Relaxed structures from a DFT study of these cases:
- interstitial H in CuAl (C2/m)
- off-center H on Al's site in CuAl (C2/m)
- H at a vacancy of Cu near Cu on Al's site in CuAl (C2/m)
- the rearranged defect that began as H on Al's site in CuAl (C2/m)
- off-center H on Cu's site in CuAl (C2/m)
- interstitial H next to a vacancy of Cu in CuAl (C2/m)

They can include metastable forms and reference structures, such as a clean host or a free molecule. Learned potentials proposed many of the starting structures, and made any amorphous part.

A periodic cell (Al119Cu120H), relaxed in r2SCAN:
240
Lattice="-8.0556 -12.1939 -5.623 -8.0556 12.1939 -5.623 15.8991 0 -5.6252" pbc="T T T"
Cu -2.401 0.002 -15.564
Al -0.152 0.007 -14.281
Al -2.157 -2.032 -14.08
Al -2.178 2.041 -14.049
Al 1.796 -2.032 -13.851
Al -4.194 -0.004 -13.848
Al 1.798 2.034 -13.845
Cu 5.698 -8.126 -12.591
Cu -0.289 -6.1 -12.597
Cu 5.696 -4.064 -12.599
Cu -0.29 -2.032 -12.599
Cu -6.28 0.001 -12.6
Cu 5.696 0 -12.599
Cu -0.289 2.035 -12.597
Cu 5.698 4.061 -12.591
Cu -0.287 6.1 -12.599
Cu 4.048 -6.094 -12.531
Cu -1.937 -4.065 -12.54
Cu -7.925 -2.032 -12.532
Cu 4.049 -2.032 -12.532
Cu -1.937 0 -12.54
Cu -7.926 2.032 -12.532
Cu 4.048 2.029 -12.531
Cu -1.939 4.068 -12.532
Cu 4.039 6.08 -12.541
Cu 5.663 8.059 -12.506
Al 0.402 -8.132 -11.271
Al 6.391 -6.093 -11.271
Cu -4.134 -4.065 -11.253
Al 0.403 -4.066 -11.275
Al -5.586 -2.032 -11.276
Cu 1.857 -2.032 -11.251
Al 6.391 -2.032 -11.272
Al -11.58 0.002 -11.274
Cu -4.134 0.001 -11.253
Al 0.403 0.002 -11.275
Al -5.585 2.033 -11.273
Al 6.391 2.028 -11.271
Al 0.402 4.068 -11.271
Al 0.41 8.132 -11.278
Al 3.321 8.143 -11.267
Al 6.358 10.162 -11.341
Al 6.405 -10.14 -11.24
Al 3.306 -8.128 -11.219
Cu 7.849 -8.117 -11.242
Al -2.682 -6.099 -11.225
Cu 1.854 -6.098 -11.245
Al 3.307 -4.064 -11.22
Cu 7.844 -4.065 -11.246
Cu -10.121 -2.032 -11.246
Al -2.682 -2.032 -11.235
Al -8.671 0.001 -11.224
Al 3.307 -0.001 -11.22
Cu 7.844 0 -11.246
Cu -10.124 2.031 -11.246
Al -2.682 2.034 -11.225
Cu 1.854 2.033 -11.245
Cu -4.136 4.069 -11.244
Al 3.306 4.063 -11.219
Cu 7.849 4.053 -11.242
Al -2.684 6.099 -11.223
Cu 1.857 6.103 -11.249
Al 6.405 6.075 -11.24
Cu 5.647 -8.121 -9.956
Cu -0.342 -6.097 -9.962
Cu -6.331 -4.065 -9.968
Cu 5.647 -4.062 -9.962
Cu -12.32 -2.032 -9.968
Cu -0.339 -2.032 -9.976
Cu -6.331 0 -9.968
Cu 5.647 -0.003 -9.962
Cu -12.319 2.032 -9.962
Cu -0.342 2.032 -9.962
Cu -6.329 4.061 -9.961
Cu 5.647 4.057 -9.956
Cu -0.339 6.1 -9.966
Cu 4.004 -10.168 -9.908
Cu -1.989 -8.13 -9.898
Cu 4 -6.095 -9.895
Cu -1.987 -4.066 -9.906
Cu -7.979 -2.032 -9.897
Cu 3.999 -2.032 -9.892
Cu -13.966 -0.002 -9.908
Cu -1.987 0.001 -9.906
Cu -7.977 2.033 -9.895
Cu 4 2.031 -9.895
Cu -1.989 4.066 -9.898
Cu 4.004 6.104 -9.908
Cu -1.984 8.13 -9.9
Cu 5.654 8.127 -9.941
Cu 4.002 10.162 -9.908
Al 1.914 -10.162 -8.655
Al -4.081 -8.132 -8.651
Al -4.078 -4.066 -8.654
Al 7.91 -4.054 -8.652
Al -4.078 0.001 -8.654
Al 7.91 -0.01 -8.652
Al -4.081 4.068 -8.651
Al 1.914 6.098 -8.655
Al 7.904 8.122 -8.658
Al 1.911 10.162 -8.658
Al 7.908 -8.118 -8.646
Al -10.067 -6.096 -8.648
Al 1.909 -6.091 -8.646
Al -10.068 -2.032 -8.649
Al 1.905 -2.032 -8.65
Al -10.067 2.032 -8.648
Al 1.909 2.026 -8.646
Al 7.908 4.053 -8.646
Al -10.056 6.116 -8.633
Al -4.067 8.111 -8.647
Al -0.104 -8.128 -8.437
Al -6.095 -6.095 -8.432
Al 5.887 -6.09 -8.435
Al -12.087 -4.063 -8.436
Al -0.115 -4.059 -8.43
Al -6.1 -2.032 -8.438
Al 5.887 -2.032 -8.435
Al -12.087 -0.002 -8.436
Al -0.115 -0.006 -8.43
Al -6.095 2.031 -8.432
Al 5.887 2.025 -8.435
Al -12.083 4.064 -8.432
Al -0.104 4.063 -8.437
Al -6.114 6.097 -8.425
Al 5.877 6.088 -8.426
Al -0.104 8.13 -8.439
Al -2.12 -10.158 -8.219
Al -8.115 -8.134 -8.218
Al 3.863 -8.122 -8.217
Al -2.126 -6.099 -8.222
Al 9.871 -6.063 -8.217
Al -8.11 -4.064 -8.216
Al 3.864 -4.064 -8.216
Al -2.126 -2.032 -8.243
Al 9.905 -2.032 -8.209
Al -8.11 0 -8.216
Al 3.864 -0.001 -8.216
Al -2.126 2.034 -8.222
Al 9.871 1.998 -8.217
Al -8.115 4.069 -8.218
Al 3.863 4.058 -8.217
Al -2.12 6.094 -8.219
Al 9.854 6.095 -8.222
Al 3.862 8.134 -8.225
Al -8.197 8.199 -8.225
Al -2.12 10.162 -8.225
Cu -4.217 -10.161 -6.975
Cu 1.774 -8.126 -6.972
Cu -4.214 -6.093 -6.969
Cu 1.772 -4.066 -6.97
Cu -4.214 -2.032 -6.992
Cu 7.778 -2.032 -6.984
Cu 12.17 -2.032 -6.959
Cu 1.772 0.001 -6.97
Cu -4.214 2.028 -6.969
Cu 7.769 2.029 -6.976
Cu 1.774 4.061 -6.972
Cu -4.217 6.096 -6.975
Cu 1.776 8.128 -6.977
Cu -4.202 10.162 -6.969
Cu -5.86 -8.126 -6.906
Cu 0.124 -6.092 -6.902
Cu -5.856 -4.06 -6.9
Cu 6.119 -4.061 -6.905
Cu 0.123 -2.032 -6.899
Cu -5.856 -0.004 -6.9
Cu 6.119 -0.003 -6.905
Cu 13.719 0.07 -6.883
Cu 0.124 2.027 -6.902
Cu 12.095 2.049 -6.918
Cu -5.86 4.062 -6.906
Cu 6.117 4.062 -6.909
Cu 0.129 6.098 -6.909
Cu -5.882 8.138 -6.937
Al -3.505 -4.059 -5.657
Cu -2.072 -2.032 -5.669
Al -3.505 -0.006 -5.657
Al 8.465 -0.003 -5.655
Al 2.47 6.097 -5.65
Al -3.525 8.128 -5.651
Al -6.603 -10.162 -5.599
Al -3.525 -8.129 -5.646
Al -0.615 -8.133 -5.602
Al -6.594 -6.091 -5.588
Cu -2.069 -6.11 -5.627
Al 2.462 -6.092 -5.636
Al -0.631 -4.061 -5.588
Cu 3.915 -4.063 -5.616
Al -6.613 -2.032 -5.587
Al 2.455 -2.032 -5.648
Al 5.37 -2.032 -5.599
Cu 9.921 -2.032 -5.632
Al -0.631 -0.003 -5.588
Cu 3.915 -0.002 -5.616
Al 11.377 -0.014 -5.644
Al -6.594 2.027 -5.588
Cu -2.069 2.045 -5.627
Al 2.462 2.027 -5.636
Al 5.372 2.03 -5.6
Cu 9.913 2.027 -5.626
Al -3.525 4.064 -5.646
Al -0.615 4.068 -5.602
Cu 3.919 4.061 -5.621
Al -6.603 6.098 -5.599
Cu -2.069 6.098 -5.623
Cu -8.061 8.139 -5.64
Al -0.615 8.129 -5.601
Al -6.607 10.162 -5.613
Cu -4.294 -2.032 -4.397
Cu -5.905 -8.126 -4.272
Cu -4.25 -6.091 -4.325
Cu 0.075 -6.1 -4.277
Cu -5.891 -4.066 -4.26
Cu 1.711 -4.064 -4.31
Cu 0.07 -2.032 -4.287
Cu 7.718 -2.032 -4.349
Cu -5.891 0.001 -4.26
Cu 1.711 -0.001 -4.31
Cu 6.071 -0.001 -4.277
Cu -4.25 2.027 -4.325
Cu 0.075 2.035 -4.277
Cu 7.717 2.03 -4.343
Cu -5.905 4.062 -4.272
Cu 1.726 4.069 -4.338
Cu -4.264 6.098 -4.339
Cu 0.078 6.096 -4.272
Cu -5.911 8.131 -4.285
Al 3.988 0.018 -3.024
Al -2 2.013 -3.01
Al -3.899 -3.995 -2.874
H -0.643 -2.032 -2.861
Al -3.899 -0.07 -2.874
Al 2.024 -2.032 -2.847
Al 7.952 -0.001 -2.816
Al 1.942 2.032 -2.802
Al -4.027 4.065 -2.809
Al -0.142 -0.069 -2.602
Cu 2.173 -0.008 -1.314
Cu -0.005 -0.009 -0.017

A periodic cell (Al119Cu120H), relaxed in r2SCAN:
240
Lattice="-8.0556 -12.1939 -5.623 -8.0556 12.1939 -5.623 15.8991 0 -5.6252" pbc="T T T"
Cu -2.431 0.021 -15.598
Al -0.16 0.031 -14.28
Al -2.11 -2.032 -14.179
Al -2.185 2.027 -14.066
Al 3.813 4.068 -14.056
Al 3.819 -4.076 -14.048
Al 3.819 0.011 -14.048
Al 1.786 -2.032 -13.85
Al -4.195 -0.019 -13.846
Al 1.799 2.038 -13.84
Cu 5.696 -8.13 -12.594
Cu -0.296 -6.101 -12.6
Cu 5.701 -4.071 -12.59
Cu -0.308 -2.032 -12.606
Cu -6.286 0 -12.594
Cu 5.701 0.006 -12.59
Cu -0.296 2.036 -12.6
Cu 5.696 4.065 -12.594
Cu -0.286 6.106 -12.598
Cu 5.696 8.08 -12.602
Cu 4.052 -6.102 -12.522
Cu -1.941 -4.059 -12.546
Cu -7.93 -2.032 -12.519
Cu 4.048 -2.032 -12.535
Cu -1.941 -0.006 -12.546
Cu -7.93 2.032 -12.533
Cu 4.052 2.038 -12.522
Cu -1.94 4.062 -12.538
Cu 4.046 6.108 -12.533
Al 6.409 -10.18 -11.269
Al 0.406 -8.137 -11.276
Al 6.401 -6.105 -11.267
Al 0.396 -4.065 -11.28
Al -5.585 -2.032 -11.269
Al -2.677 -2.032 -11.254
Cu 1.849 -2.032 -11.255
Al 6.395 -2.032 -11.269
Al -11.577 -0.003 -11.27
Al 0.396 0.001 -11.28
Al -5.586 2.03 -11.278
Al 6.401 2.04 -11.267
Cu -4.133 4.063 -11.251
Al 0.406 4.072 -11.276
Al 6.409 6.115 -11.269
Al 0.417 8.138 -11.278
Al 3.38 8.231 -11.32
Cu 6.008 10.162 -11.306
H 7.709 10.162 -11.289
Al 3.307 -8.142 -11.218
Al -2.681 -6.092 -11.229
Cu 1.854 -6.105 -11.245
Cu -4.134 -4.062 -11.249
Al 3.303 -4.067 -11.22
Cu 7.848 -4.066 -11.242
Cu -10.12 -2.032 -11.243
Al -8.671 0.002 -11.218
Cu -4.134 -0.003 -11.249
Al 3.303 0.002 -11.22
Cu 7.848 0.001 -11.242
Cu -10.124 2.033 -11.246
Al -2.681 2.027 -11.229
Cu 1.854 2.04 -11.245
Al 3.307 4.078 -11.218
Al -2.681 6.097 -11.226
Cu 1.863 6.12 -11.249
Cu 7.831 8.246 -11.249
Cu 7.831 12.077 -11.249
Cu 5.646 -8.132 -9.966
Cu -0.343 -6.098 -9.966
Cu -6.328 -4.065 -9.96
Cu 5.648 -4.067 -9.963
Cu -0.346 -2.032 -9.966
Cu -6.328 0 -9.96
Cu 5.648 0.002 -9.963
Cu -12.321 2.03 -9.966
Cu -0.343 2.033 -9.966
Cu -6.329 4.062 -9.969
Cu 5.646 4.068 -9.966
Cu -0.34 6.102 -9.97
Cu 5.625 8.108 -9.975
Cu 3.991 -10.183 -9.915
Cu -1.99 -8.128 -9.902
Cu 3.999 -6.098 -9.896
Cu -1.989 -4.06 -9.901
Cu -12.269 -2.032 -9.913
Cu -7.972 -2.032 -9.892
Cu 3.996 -2.032 -9.899
Cu -13.961 0.01 -9.886
Cu -1.989 -0.004 -9.901
Cu -7.977 2.033 -9.895
Cu 3.999 2.034 -9.896
Cu -1.99 4.064 -9.902
Cu 3.991 6.119 -9.915
Cu -1.991 8.127 -9.901
Cu 3.952 10.162 -9.859
Al 1.911 -10.171 -8.657
Al -4.08 -8.131 -8.652
Al 7.903 -8.123 -8.653
Al 1.908 -6.098 -8.651
Al 7.903 -4.051 -8.653
Al 1.905 -2.032 -8.651
Al 7.903 -0.014 -8.653
Al 1.908 2.033 -8.651
Al -4.08 4.066 -8.652
Al 7.903 4.059 -8.653
Al 1.911 6.107 -8.657
Al -4.079 8.13 -8.66
Al 7.895 8.099 -8.657
Al -10.068 -6.098 -8.648
Al -4.076 -4.064 -8.648
Al -10.048 -2.032 -8.631
Al -4.076 -0.001 -8.648
Al -10.068 2.033 -8.648
Al -10.063 6.085 -8.649
Al 1.888 10.162 -8.648
Al -0.106 -8.133 -8.441
Al -6.092 -6.101 -8.437
Al 5.886 -6.096 -8.438
Al -0.112 -4.062 -8.433
Al -6.092 -2.032 -8.427
Al 5.879 -2.032 -8.436
Al -0.112 -0.002 -8.433
Al -6.092 2.036 -8.437
Al 5.886 2.032 -8.438
Al -0.106 4.068 -8.441
Al 11.869 4.061 -8.433
Al -6.096 6.093 -8.439
Al 5.87 6.103 -8.444
Al -0.106 8.131 -8.441
Al -2.124 -10.163 -8.223
Al -8.11 -8.125 -8.219
Al 3.863 -8.137 -8.227
Al -2.125 -6.098 -8.223
Al 9.857 -6.087 -8.223
Al -8.109 -4.068 -8.215
Al 3.863 -4.066 -8.222
Al -2.125 -2.032 -8.214
Al -8.109 0.003 -8.215
Al 3.863 0.002 -8.222
Al -2.125 2.033 -8.223
Al 9.857 2.022 -8.223
Al -8.11 4.06 -8.219
Al 3.863 4.072 -8.227
Al -2.124 6.098 -8.223
Al 9.855 6.091 -8.217
Al -8.125 8.116 -8.226
Al 3.86 8.149 -8.223
Al -2.115 10.162 -8.226
Al 9.918 -2.032 -8.146
Cu -4.214 -10.164 -6.974
Cu 1.774 -8.131 -6.977
Cu -4.213 -6.098 -6.976
Cu 1.771 -4.063 -6.973
Cu -4.213 -2.032 -6.955
Cu 7.766 -2.032 -6.981
Cu 1.771 -0.002 -6.973
Cu 13.752 0.05 -6.979
Cu -4.213 2.033 -6.976
Cu 7.77 2.024 -6.975
Cu 1.774 4.066 -6.977
Cu -4.214 6.1 -6.974
Cu 1.77 8.13 -6.971
Cu -4.195 10.162 -6.997
Cu -5.858 -8.135 -6.905
Cu 0.125 -6.096 -6.909
Cu -5.861 -4.069 -6.904
Cu 6.118 -4.064 -6.908
Cu 0.125 -2.032 -6.899
Cu -5.861 0.005 -6.904
Cu 6.118 -0.001 -6.908
Cu 0.125 2.031 -6.909
Cu 12.101 2.021 -6.91
Cu -5.858 4.07 -6.905
Cu 6.116 4.067 -6.915
Cu 0.126 6.098 -6.91
Cu -5.864 8.119 -6.921
Al 2.469 -6.098 -5.653
Al -3.521 -4.066 -5.65
Al 11.436 -0.102 -5.697
Al -3.521 0.001 -5.65
Al 8.473 -0.009 -5.655
Al 2.469 2.033 -5.653
Al 2.47 6.099 -5.655
Al -6.618 -10.186 -5.6
Cu -8.054 -8.154 -5.624
Al -3.525 -8.128 -5.645
Al -0.617 -8.131 -5.603
Al -6.602 -6.107 -5.596
Cu -2.068 -6.099 -5.625
Al -0.62 -4.059 -5.586
Cu 3.918 -4.064 -5.628
Al -6.599 -2.032 -5.586
Cu -2.071 -2.032 -5.598
Al 2.458 -2.032 -5.637
Al 5.367 -2.032 -5.602
Cu 9.907 -2.032 -5.615
Al -0.62 -0.005 -5.586
Cu 3.918 0 -5.628
Al -6.602 2.042 -5.596
Cu -2.068 2.035 -5.625
Al 5.374 2.033 -5.603
Cu 9.918 2.009 -5.626
Cu -8.054 4.09 -5.624
Al -3.525 4.064 -5.645
Al -0.617 4.066 -5.603
Cu 3.922 4.066 -5.628
Al -6.618 6.122 -5.6
Cu -2.069 6.096 -5.623
Al -3.521 8.132 -5.647
Al -0.615 8.128 -5.595
Al -6.39 10.162 -5.592
Cu 7.701 -2.032 -4.351
Cu -5.906 -8.134 -4.275
Cu -4.26 -6.09 -4.334
Cu 0.08 -6.102 -4.28
Cu -5.902 -4.066 -4.267
Cu 1.722 -4.065 -4.342
Cu -4.249 -2.032 -4.313
Cu -5.902 0.001 -4.267
Cu 1.722 0.001 -4.342
Cu 6.064 0.002 -4.278
Cu -4.26 2.026 -4.334
Cu 0.08 2.038 -4.28
Cu 7.715 2.027 -4.347
Cu -5.906 4.069 -4.275
Cu 1.727 4.067 -4.346
Cu -4.265 6.099 -4.343
Cu 0.078 6.096 -4.272
Cu -5.905 8.12 -4.263
Cu 0.03 -2.032 -4.233
Al 3.977 -0.001 -3.037
Al -2.007 2.044 -3.026
Al -4 -4.032 -2.818
Al -2.06 -2.032 -2.821
Al 1.937 -2.032 -2.807
Al -4 -0.032 -2.818
Al 7.95 -0.002 -2.818
Al 1.96 2.036 -2.816
Al -0.069 0.013 -2.603
Cu 2.192 0.01 -1.298

A periodic cell (Al119Cu120H), relaxed in r2SCAN:
240
Lattice="-8.0556 -12.1939 -5.623 -8.0556 12.1939 -5.623 15.8991 0 -5.6252" pbc="T T T"
Cu -2.401 -0.044 -15.631
Al -0.15 0.005 -14.268
Al -2.117 -2.045 -14.143
Al -2.169 2.014 -14.073
Al -4.173 -0.025 -13.867
Al 1.797 -2.037 -13.844
Al 1.799 2.034 -13.844
Cu 5.7 -8.123 -12.598
Cu -0.293 -6.095 -12.605
Cu 5.7 -4.062 -12.598
Cu -0.295 -2.034 -12.596
Cu -6.272 -0.001 -12.605
Cu 5.699 0.004 -12.598
Cu -0.294 2.03 -12.601
Cu 5.695 4.071 -12.595
Cu -0.294 6.097 -12.597
Cu 5.684 8.158 -12.567
Cu 4.051 -6.097 -12.531
Cu -1.931 -4.065 -12.539
Cu -7.922 -2.033 -12.531
Cu 4.052 -2.032 -12.53
Cu -1.934 -0.005 -12.534
Cu -7.926 2.032 -12.533
Cu 4.05 2.031 -12.531
Cu -1.941 4.061 -12.535
Cu 4.043 6.089 -12.536
Al 6.393 -10.145 -11.277
Al 0.404 -8.13 -11.275
Cu 1.854 -6.096 -11.252
Al 6.39 -6.092 -11.27
Cu -4.129 -4.063 -11.257
Al 0.4 -4.064 -11.279
Al -5.582 -2.034 -11.276
Al -2.67 -2.035 -11.255
Al 6.392 -2.029 -11.272
Al -11.58 -0.003 -11.272
Cu -4.128 -0.005 -11.261
Al 0.4 -0.001 -11.272
Al -5.584 2.03 -11.274
Al 6.392 2.037 -11.273
Al 0.401 4.064 -11.275
Al 6.388 6.128 -11.282
Al 0.404 8.128 -11.273
H 6.481 11.276 -11.321
Al 3.307 -8.131 -11.222
Al -2.677 -6.095 -11.226
Al 3.306 -4.065 -11.224
Cu -10.117 -2.032 -11.247
Cu 1.854 -2.033 -11.245
Cu -16.098 0.003 -11.247
Al -8.669 0 -11.225
Al 3.306 -0.001 -11.224
Cu -10.124 2.031 -11.247
Al -2.68 2.028 -11.226
Cu 1.854 2.032 -11.247
Cu -4.135 4.062 -11.246
Al 3.303 4.063 -11.224
Al -2.684 6.095 -11.222
Cu 1.856 6.103 -11.249
Al 3.337 8.137 -11.225
Cu 7.844 8.134 -11.246
Cu 5.648 -8.126 -9.961
Cu -0.34 -6.097 -9.968
Cu -6.327 -4.064 -9.969
Cu 5.645 -4.062 -9.963
Cu -12.31 -2.033 -9.959
Cu -0.34 -2.034 -9.959
Cu -6.327 0 -9.969
Cu 5.647 0.002 -9.964
Cu -12.321 2.032 -9.965
Cu -0.343 2.03 -9.966
Cu -6.33 4.064 -9.959
Cu 5.649 4.072 -9.968
Cu -0.343 6.096 -9.966
Cu 5.647 8.156 -9.998
Cu 4.008 -10.169 -9.905
Cu -1.986 -8.128 -9.899
Cu 3.998 -6.098 -9.897
Cu -1.987 -4.062 -9.899
Cu -7.974 -2.032 -9.897
Cu 3.998 -2.032 -9.895
Cu -13.967 -0.003 -9.894
Cu -1.99 -0.005 -9.895
Cu -7.975 2.031 -9.897
Cu 4.001 2.033 -9.898
Cu -1.988 4.062 -9.898
Cu 3.997 6.091 -9.902
Cu -1.991 8.127 -9.896
Cu 3.985 10.154 -9.897
Al 1.917 -10.169 -8.654
Al -4.077 -8.129 -8.652
Al 7.898 -8.128 -8.651
Al -4.077 -4.063 -8.655
Al 7.898 -4.065 -8.651
Al -4.079 -0.002 -8.653
Al 7.899 -0.001 -8.65
Al -10.067 2.033 -8.651
Al 1.91 2.034 -8.651
Al 7.902 4.066 -8.653
Al 1.911 6.099 -8.653
Al 7.885 8.139 -8.689
Al 1.905 10.159 -8.657
Al -10.063 -6.098 -8.649
Al 1.91 -6.099 -8.649
Al -10.064 -2.03 -8.649
Al 1.91 -2.033 -8.647
Al -4.076 4.065 -8.649
Al -10.071 6.106 -8.644
Al -4.081 8.129 -8.647
Al -0.105 -8.129 -8.436
Al -6.091 -6.095 -8.437
Al 5.879 -6.096 -8.434
Al -12.08 -4.065 -8.434
Al -0.106 -4.067 -8.435
Al -6.092 -2.031 -8.438
Al 5.878 -2.032 -8.434
Al -12.082 -0.001 -8.434
Al -0.107 0 -8.435
Al 11.878 -0.017 -8.424
Al -6.093 2.029 -8.434
Al 5.883 2.035 -8.438
Al -12.084 4.062 -8.436
Al -0.107 4.063 -8.436
Al 11.872 4.063 -8.433
Al -6.104 6.099 -8.423
Al 5.882 6.11 -8.449
Al -0.107 8.128 -8.436
Al -2.123 -10.162 -8.221
Al -8.108 -8.126 -8.22
Al 3.865 -8.137 -8.221
Al -2.121 -6.096 -8.221
Al 9.851 -6.097 -8.221
Al -8.108 -4.064 -8.22
Al 3.862 -4.065 -8.216
Al -2.124 -2.034 -8.218
Al 9.85 -2.034 -8.217
Al -8.109 0 -8.219
Al 3.863 0.001 -8.219
Al -2.124 2.03 -8.219
Al 9.856 2.028 -8.216
Al -8.114 4.062 -8.219
Al 3.865 4.066 -8.223
Al -2.122 6.096 -8.22
Al 9.852 6.104 -8.227
Al -8.127 8.142 -8.182
Al 3.877 8.142 -8.239
Al -2.123 10.161 -8.218
Cu -4.214 -10.162 -6.974
Cu 1.776 -8.13 -6.974
Cu -4.211 -6.096 -6.975
Cu 1.772 -4.066 -6.966
Cu -4.212 -2.033 -6.976
Cu 7.757 -2.033 -6.974
Cu 1.774 -0.001 -6.971
Cu 13.761 -0.044 -6.961
Cu -4.212 2.03 -6.968
Cu 7.762 2.034 -6.974
Cu 1.776 4.065 -6.976
Cu -4.21 6.092 -6.972
Cu 1.781 8.127 -6.981
Cu -4.208 10.161 -6.974
Cu -5.858 -8.127 -6.906
Cu 0.129 -6.096 -6.902
Cu -5.857 -4.063 -6.905
Cu 6.114 -4.066 -6.905
Cu 0.125 -2.034 -6.906
Cu 12.085 -2.036 -6.909
Cu -5.857 -0.001 -6.901
Cu 6.115 0.001 -6.908
Cu 0.128 2.031 -6.906
Cu 12.114 2.024 -6.907
Cu -5.858 4.06 -6.906
Cu 6.116 4.069 -6.915
Cu 0.129 6.096 -6.907
Cu -5.862 8.131 -6.902
Al 2.47 2.034 -5.651
Al 2.473 6.099 -5.654
Al -6.609 -10.159 -5.6
Cu -8.055 -8.119 -5.623
Al -3.517 -8.129 -5.649
Al -0.613 -8.129 -5.596
Al -6.602 -6.093 -5.6
Cu -2.068 -6.098 -5.623
Al 2.464 -6.097 -5.64
Cu -8.056 -4.063 -5.622
Al -3.518 -4.064 -5.643
Al -0.618 -4.064 -5.589
Cu 3.916 -4.066 -5.617
Al -6.606 -2.03 -5.597
Cu -2.069 -2.033 -5.608
Al 2.467 -2.034 -5.644
Al 5.368 -2.033 -5.598
Cu 9.899 -2.038 -5.623
Cu -8.056 0.006 -5.623
Al -3.519 -0.004 -5.64
Al -0.615 -0.001 -5.597
Cu 3.92 0.001 -5.622
Al 8.456 0 -5.649
Al 11.359 -0.014 -5.6
Al -6.602 2.035 -5.594
Cu -2.066 2.03 -5.619
Al 5.375 2.034 -5.601
Cu 9.914 2.026 -5.625
Cu -8.056 4.08 -5.622
Al -3.519 4.061 -5.645
Al -0.614 4.064 -5.599
Cu 3.923 4.067 -5.626
Al -6.597 6.099 -5.592
Cu -2.066 6.096 -5.623
Al -3.522 8.13 -5.648
Al -0.613 8.129 -5.601
Al -6.583 10.156 -5.59
Cu -5.912 -8.13 -4.275
Cu -4.266 -6.097 -4.34
Cu 0.074 -6.093 -4.263
Cu -5.908 -4.065 -4.269
Cu 1.716 -4.063 -4.322
Cu -4.271 -2.035 -4.344
Cu 0.08 -2.031 -4.278
Cu 7.704 -2.034 -4.342
Cu -5.908 0 -4.269
Cu 1.728 0 -4.339
Cu 6.067 0.001 -4.275
Cu -4.255 2.025 -4.324
Cu 0.08 2.034 -4.273
Cu 7.716 2.033 -4.34
Cu -5.904 4.06 -4.272
Cu 1.727 4.066 -4.344
Cu -4.255 6.093 -4.336
Cu 0.082 6.099 -4.275
Cu -5.905 8.13 -4.271
Al -2 -2.049 -2.991
Al 3.977 -0.002 -3.025
Al -2.003 2.028 -3.015
Al -4.018 -4.06 -2.805
Al 1.948 -2.031 -2.797
Al 7.95 -0.001 -2.813
Al 1.963 2.034 -2.814
Al -0.058 0.006 -2.612
Cu 2.187 -0.002 -1.286
